formula & system & theory & remark & result \\
\hline
Si(100)-(2×1) with H-Si-Si-H surface dimers & reaction Si-H* + SiMe3(NMe2) → Si-SiMe3* + HNMe2 (ligand exchange on a hydrogen-ended surface), surface supercell of 1.18 nm² & RPBE//r²SCAN+rVV10 & not checked against measurements & adsorption energy of the reactant before it reacts (negative values mean binding) 0.32 eV; ΔE_rxn from the separated reactants to the separated products 0.37 eV; E_rxn with the gaseous product still adsorbed, relative to the separated reactants 0.48 eV; energy of desorption of the gaseous product -0.10 eV \\
α-cristobalite SiO2(101) with 4.9 NH2 per nm² & reaction N-H* + ZrCl4 → N-ZrCl3* + HCl (first ligand exchange), 1.63 nm² cell & HSE06-D3(BJ)//r²SCAN+rVV10 & not checked against measurements; the surface is metastable, as it has a lower form & ΔE_ads of the pre-reaction complex (negative when bound) -1.80 eV; ΔE_rxn (separated reactants → separated products) -0.41 eV; net energy change for adsorption plus surface reaction, starting from separated reactants and excluding product desorption -0.73 eV; volatile by-product desorption energy 0.32 eV \\